Computed values

Crystal  System  Theory  Remark  Result
P in place of one Ru atom 0.3 Å below the Ru(10-11) surface  -  rev-vdW-DF2  this method missed its lab check on pure metals  substitution energy (P taken from gaseous PH3 minus 3/2 H2, Ru returned to solid Ru) -1.69 eV; segregation energy (from the like site 4.4 Å deep, negative if this site is favored) -1.89 eV
substitutional F at a lattice site 5.2 Å below the ferromagnetic Ni(100) surface  -  RPBE on rescaled rev-vdW-DF2 geometries  the same calculation in rev-vdW-DF2 missed its lab check on pure metals  substitution energy (F taken from gaseous HF minus ½ H2, Ni returned to ferromagnetic solid Ni) 3.21 eV
Mg in place of one Si atom in the top plane of the Si/Ti-terminated C54-TiSi2(131) surface  axes a < b < c, Mg relaxes off the site  rev-vdW-DF2  this method missed its lab check on pure metals  substitution energy (Mg taken from solid Mg, Si returned to solid Si) 0.61 eV; segregation energy (from the like site 4.6 Å deep, negative if this site is favored) -0.91 eV
Al/Ru-terminated RuAl(110) with one outermost Al atom replaced by Mo  -  r²SCAN+rVV10 on rescaled rev-vdW-DF2 geometries  the same calculation in rev-vdW-DF2 missed its lab check on pure metals; the slab may have a lower magnetic state  substitution energy (Mo taken from solid Mo, Al returned to solid Al) 1.13 eV; segregation energy (from the like site 4.2 Å deep, negative if this site is favored) 0.57 eV
Si/Ti-terminated TiSi(210) with one Ti atom, 3.1 Å below the surface, replaced by Si  axes b < c < a, Si relaxes off the site  rev-vdW-DF2  this method missed its lab check on pure metals; a host atom moved far off its site  substitution energy (Si taken from solid Si, Ti returned to solid Ti) 3.19 eV; segregation energy (from the like site 5.1 Å deep, negative if this site is favored) -0.69 eV
Sb substituted for one Ti atom 0.2 Å below the TiN(100) surface  Sb moves off-site on relaxation  RPBE on rescaled rev-vdW-DF2 geometries  the same calculation in rev-vdW-DF2 missed its lab check on pure metals  substitution energy (Sb taken from gaseous SbH3 minus 3/2 H2, Ti returned to solid Ti) 3.18 eV; segregation energy (from the like site 4.2 Å deep, negative if this site is favored) -3.62 eV